{"formula": "monoclinic Nb3Zr3C4", "sg": "C2, #5", "xc": "r2SCAN meta-GGA", "electron-phonon coupling constant λ": 0.760, "electrons' mean free path at 300 K [nm]": 1.958}
{"formula": "orthorhombic AlMo2", "sg": "Cmcm, #63", "xc": "r2SCAN meta-GGA", "electron-phonon coupling constant λ": 0.452, "electrons' mean free path at 300 K [nm]": 6.254}
{"formula": "hexagonal TiB2", "xc": "GGA-PBEsol", "electron-phonon coupling constant λ": 0.116, "electrons' mean free path at 300 K [nm]": 40.66}
{"formula": "orthorhombic V3B4", "sg": "Immm, #71", "xc": "GGA-PBEsol", "electron-phonon coupling constant λ": 0.258, "electrons' mean free path at 300 K [nm]": 10.45}
{"formula": "cubic Ag2ScMg", "sg": "Fm-3m, #225", "case": "lattice parameters set to MgScCu2 values", "xc": "r2SCAN meta-GGA", "electron-phonon coupling constant λ": 0.269, "electrons' mean free path at 300 K [nm]": 10.15}
{"formula": "monoclinic TiW3N4", "sg": "Pm, #6", "xc": "r2SCAN meta-GGA", "remark": "doubtful", "electron-phonon coupling constant λ": 0.252, "electrons' mean free path at 300 K [nm]": 5.487}
{"formula": "orthorhombic NbTi2HfN4", "sg": "Pmm2, #25", "xc": "r2SCAN meta-GGA", "electron-phonon coupling constant λ": 0.720, "electrons' mean free path at 300 K [nm]": 3.258}
{"formula": "cubic AlPtTi6", "sg": "Pm-3, #200", "xc": "GGA-PBEsol", "remark": "doubtful", "electron-phonon coupling constant λ": 0.842, "electrons' mean free path at 300 K [nm]": 1.314}
{"formula": "orthorhombic InTi3B4", "sg": "Pmmm, #47", "case": "lattice parameters set to Sc3InB4 values", "xc": "r2SCAN meta-GGA", "electron-phonon coupling constant λ": 0.345, "electrons' mean free path at 300 K [nm]": 5.315}
{"formula": "NiAu7", "sg": "Fm-3m", "xc": "r2SCAN meta-GGA", "electron-phonon coupling constant λ": 0.163, "electrons' mean free path at 300 K [nm]": 25.42}
{"formula": "orthorhombic Al2Ti", "sg": "Cmcm, #63", "xc": "GGA-PBEsol", "electron-phonon coupling constant λ": 0.426, "electrons' mean free path at 300 K [nm]": 4.734}
{"formula": "orthorhombic CuAu3", "sg": "Cmmm, #65", "xc": "r2SCAN meta-GGA", "electron-phonon coupling constant λ": 0.258, "electrons' mean free path at 300 K [nm]": 23.22}
{"formula": "orthorhombic GaSr2Si", "sg": "Amm2, #38", "xc": "r2SCAN meta-GGA", "remark": "doubtful", "electron-phonon coupling constant λ": 0.269, "electrons' mean free path at 300 K [nm]": 5.680}
{"formula": "HfNbNi", "sg": "Ima2", "case": "on the lattice of TaNbNi", "xc": "GGA-PBEsol", "electron-phonon coupling constant λ": 0.570, "electrons' mean free path at 300 K [nm]": 2.638}
{"formula": "rutile OsO2", "case": "shear strain of +1.8% between the [110] and [001] directions", "xc": "GGA-PBEsol", "electron-phonon coupling constant λ": 0.510, "electrons' mean free path at 300 K [nm]": 6.537}
{"formula": "cubic InRh2Mg", "sg": "Fm-3m, #225", "xc": "GGA-PBEsol", "electron-phonon coupling constant λ": 0.090, "electrons' mean free path at 300 K [nm]": 33.81}